{"compound": "oxygen vacancy with an added hydrogen atom near the interface of orthorhombic Hf₀.₅Zr₀.₅O₂(100) deposited on amorphous SiO₂", "system": "1.8 Å deep in the o-phase Hf₀.₅Zr₀.₅O₂, relative to interface 2", "method": "DFT-HSE06", "remark": "one site in one model; this method missed its lab check", "Fermi contact coupling of 91Zr at the atom carrying the most spin, charge state 0 [MHz]": 90.1}